Simulation summary

[r2SCAN+rVV10] N₁₉Si₈₁ glass (2.289 g/cm3) (remark: a learned potential made the glass; this method failed its lab check; its conductivities tend to be low): thermal conductivity (Allen-Feldman, 600 K) = 0.812 W/mK
[r2SCAN+rVV10] SiO₂-Y₂O₃ glass (molar ratio 75:25) (remark: a learned potential made the glass; this method failed its lab check; its conductivities tend to be low): thermal conductivity (Allen-Feldman, 600 K) = 0.859 W/mK
[r2SCAN+rVV10] ZnO-GeO₂-In₂O₃-SnO₂ glass (molar ratio 62.4:23.7:7.5:6.5) (remark: a learned potential made the glass): optical dielectric constant = 3.90, static dielectric constant κ = 12.6
[r2SCAN with HSE06's shift] Ta₂O₅-SiO₂ glass (molar ratio 43.9:56.1) (remark: a learned potential made the glass): calculated Tauc gap = 4.934 eV, index of refraction at 633 nm = 1.840